Computed values

HSE06-D3(BJ)//r2SCAN+rVV10 run on InF3 surface with (01-12) orientation, ligand transfer F* + Hacac → acac* + HF, which hands acac to a top In atom (originally bonded to 6 F), in-plane supercell area: 1.17 nm2 (remark: not checked against measurements; the product has a lower form) finished: reaction energy ΔE = E(separated products) − E(separated reactants) = 0.36 eV, desorption energy of the volatile product = 1.04 eV
r2SCAN+rVV10 run on clean (110) facet of Mo, reaction MoCl5 → MoCl4* + Cl* at a full inhibitor layer of CF3COOH (bound by CF3COOH → C2OF3* + O* + ½ H2; 3.9 per nm²), less one molecule per cell,, 1.54 nm² periodic slab model (remark: not checked against measurements; the inhibitors move aside, over an unknown barrier) finished: reaction energy from the separated reactants to the adsorbed products = -2.27 eV
rev-vdW-DF2 run on reaction AlCpCl2* → AlCpCl* + Cl* on Al/Rh-terminated RhAl(110) (remark: this method puts whole depositions too far uphill) finished: ΔrE for separately adsorbed species = -0.06 eV
rev-vdW-DF2//r2SCAN+rVV10 run on Rh(111) with 9.1 F per nm² on its terrace, etch step *RhF + *F → RhF2(g) (the Rh is an adatom, and takes F from the terrace), 0.99 nm² cell (remark: not checked against measurements; another form of the site takes a further ligand with no barrier; its electronic state is in doubt; r2SCAN+rVV10's magnetism here may be an artefact) finished: ΔE_rxn (to adsorbed products) = -0.95 eV, ΔE_reaction (product adsorbed, most stable form found) = -1.17 eV
rev-vdW-DF2 run on reaction SiH2N(C(CH3)(NCH(CH3)2))(CH(CH3)2)* → iPr-amd* + SiH2* on Ni/Si-terminated NiSi(010) (axes b < a < c), iPr-amd: N,N'-diisopropylacetamidinate (remark: not checked against measurements) finished: ΔrE for separately adsorbed species = -0.57 eV
rev-vdW-DF2 run on the reaction Si2H6* → SiH3SiH2* + H* on Si-terminated TaSi2(10-12) (remark: not checked against measurements; an adsorbate has partly split) finished: ΔrE for separately adsorbed species = -0.46 eV
r2SCAN on r2SCAN+rVV10 geometries run on hydrogenated amorphous carbon (a-C:H) with 36% H (modelled as C96H54), reaction C=C + HF → C(F)-CH of one molecule with one C=C bond, mean over 3 typical bonds (remark: the same calculation in r2SCAN+rVV10 missed its lab check on reaction energies; the glass is a bond-switching model) finished: reaction energy ΔE referenced to the isolated molecule and the bare glass, negative if favorable = 0.28 eV
r2SCAN+rVV10//rev-vdW-DF2 run on acac ligand loss from adsorbed Ru(acac)(CO) to give Ru(CO)* and acac* on Ru(0001), acac: acetylacetonate (remark: this method puts whole depositions too far uphill) finished: ΔrE for separately adsorbed species = 0.09 eV
r2SCAN+rVV10 run on Si(100)-(2×1) slab fully H-capped at the dimers, one H per dimer atom, etch step F2(g) → F (on a further Si and a further Si) + F (on the site's own Si), with the surface's Si-Si and Si-Si parted (the first reaction of F2 near the Si-Si dimer bond of (*O)(*Si)(*SiH)SiH; O inserted in one of its back bonds), in-plane supercell area: 1.18 nm2 (remark: not checked against measurements) finished: E(product) − E(separated reactants) = -6.19 eV
r2SCAN+rVV10//rev-vdW-DF2 run on reaction Ni(CH2CHCH)(Cp)* → Ni(Cp)* + CH2CHCH* on Al/Ni-terminated NiAl(110) (remark: this method puts whole depositions too far uphill) finished: ΔrE for separately adsorbed species = -0.28 eV
r2SCAN+rVV10//rev-vdW-DF2 run on elementary step CHNH2* → CHNH* + H* on the Si-terminated (210) surface of TiSi (cell with b < c < a) (remark: not checked against measurements) finished: ΔrE for separately adsorbed species = 0.32 eV
r2SCAN+rVV10//rev-vdW-DF2 run on scission of CH2OH* into HCHO* and H* on the (011) face of PtSi terminated by Si (axes b < a < c) (remark: not checked against measurements) finished: ΔrE for separately adsorbed species = -1.03 eV
r2SCAN+rVV10//rev-vdW-DF2 run on O atom transfer from adsorbed HCO to the Si-terminated Mo3Si(110) surface, leaving CH* (remark: not checked against measurements) finished: ΔrE for separately adsorbed species = -0.93 eV
HSE06-D3(BJ)//r2SCAN+rVV10 run on amorphous SiO2 with 4.1 Si-CH3 per nm², etch step (*O)3Si(CH3) + HF(g) + NH3(g) → (*O)3SiF + CH4(g) + NH3(g) (HF replacing CH3, with NH3 as the proton's relay), at the Si that starts bonded to O at 1.62, O at 1.64, O at 1.67 and C at 1.85 Å, whose 1.85 Å bond breaks, 1.45 nm² cell (remark: not checked against measurements; may include the release of crowding strain; one patch of a glass that a learned potential made; one site of one small amorphous model) finished: reaction energy ΔEr (free reactants → free products) = -1.54 eV, adsorbed product complex energy with respect to the isolated reactants = -2.01 eV, desorption energy E_des of both gas-phase products = 0.47 eV
r2SCAN+rVV10//rev-vdW-DF2 run on dissociation of adsorbed CH2CN into adsorbed CHCN and H on Cu(111) (remark: not checked against measurements) finished: ΔrE for separately adsorbed species = 0.32 eV
r2SCAN+rVV10//rev-vdW-DF2 run on reaction Ir(MeCp)* → Ir* + (MeCp)* on Ir(211) (remark: this method puts whole depositions too far uphill) finished: ΔrE for separately adsorbed species = -0.01 eV
rev-vdW-DF2//r2SCAN+rVV10 run on amorphous TiO2 with 4.1 OH/nm², reaction O-H* + MoO2Cl2 → O-MoO2Cl* + HCl at a full inhibitor layer of acetylacetone (enol) (bound by Hacac + OH* → C5H7O2* + H2O; 2.0 per nm²), less one molecule per cell,, 1.46 nm² periodic slab model (remark: not checked against measurements; one patch of a glass that a learned potential made) finished: net reaction energy with reactants and products at infinite separation = -0.23 eV
RPBE//rev-vdW-DF2 run on the reaction CH3CH2CH2* → CH3CH2CH* + H* on Ni(111) (remark: not checked against measurements) finished: ΔrE for separately adsorbed species = -0.31 eV
rev-vdW-DF2 run on SiF* + H* → HF* + Si* on CoSi (100), mixed Co–Si terminated surface (remark: not checked against measurements) finished: ΔrE for separately adsorbed species = 1.18 eV
r2SCAN+rVV10//rev-vdW-DF2 run on the reaction CH2CH* → CH2C* + H* on Si-terminated hexagonal MoSi2(10-11) (remark: not checked against measurements) finished: ΔrE for separately adsorbed species = -0.03 eV
RPBE//rev-vdW-DF2 run on elementary step Ta(NH)I(ad) → TaI(ad) + NH(ad) on ε-TaN(10-11) terminated by N atoms (remark: this method puts whole depositions too far uphill) finished: ΔrE for separately adsorbed species = 0.39 eV
rev-vdW-DF2//r2SCAN+rVV10 run on bare TiN(100), reaction [C6H6N]* + Mo(C6H6)2 → [C6H6N]Mo(C6H6)* + C6H6 at a full inhibitor layer of aniline (bound by aniline → C6H6N* + ½ H2; 4.5 per nm²), less one molecule per cell,, 1.78 nm² cell (remark: not checked against measurements; a structure isn't fully relaxed; other bonds change too) finished: net reaction energy with reactants and products at infinite separation = 1.36 eV
rev-vdW-DF2//r2SCAN+rVV10 run on Cu2O(100) with 5.6×10¹⁴ cm⁻² bridging OH (copper native oxide model), reaction O-H* + MoF6 → O-MoF5* + HF, 1.43 nm² periodic slab model (remark: not checked against measurements; a structure isn't fully relaxed) finished: net reaction energy with reactants and products at infinite separation = -1.03 eV, E_des of the gaseous product = 0.51 eV
rev-vdW-DF2 run on reaction Ti(N(CH3)2)2Cl2* + Al* → Ti(N(CH3)2)2Cl* + AlCl* on Al-terminated γ-TiAl(110) (remark: this method puts whole depositions too far uphill) finished: ΔrE for separately adsorbed species = -0.58 eV